Calculated properties

1. tetragonal U₂RhIn₈ (P4/mmm, No. 123): r²SCAN g(EF) 0.41 per eV per atom
2. monoclinic Ba₂Ir₂In (C2/c, No. 15): r²SCAN g(EF) 0.47 per eV per atom
3. monoclinic CoIrTe₄ (P2/m, No. 10): r2SCAN+rVV10 g(EF) 0.51 per eV per atom
4. hexagonal La₃Y₂Sn₃ (P6₃/mcm, No. 193): r²SCAN g(EF) 0.53 per eV per atom
5. cubic Eu₃Ir₄Ge₄ (I-43m, No. 217): r²SCAN g(EF) 0.76 per eV per atom
6. Li3Hg (Fm-3m): r²SCAN g(EF) 0.39 per eV per atom
7. SrPd3Ga5 (Cmcm): r²SCAN g(EF) 0.34 per eV per atom
8. orthorhombic NdNiGe₃ (Cmmm, No. 65): r²SCAN g(EF) 0.26 per eV per atom